Simulation summary

r2SCAN meta-GGA predicts that CsLiTaNbO6 (R3m) has a formation energy of -2.64 eV/atom.